First-principles data

With LDA, we obtain for tau4-FeAl3Si2 [Pbcn, no. 60] a formation energy from the elements of -0.29 eV/atom.